Compound & Space group & Functional & Result & expt. \\
\hline
NiSi2 & Fm-3m & r²SCAN & density 4.88 g/cm³; energy above competing phases -27 meV/atom; states at Fermi level 0.27 per eV per atom & density 4.83 g/cm³ (cubic, 298 K) \\
tetragonal calcium disilicide & - & r²SCAN & mean energy of a set of vacancies 0.86 eV & - \\
InNHCl & P-3m1 & HSE06+D3 & formation energy -0.60 eV per atom & - \\
Ir$_{2}$Ru$_{4}$Pt$_{3}$Cu$_{3}$O$_{24}$ & Immm & r²SCAN & volume 10.4 Å³ per atom & - \\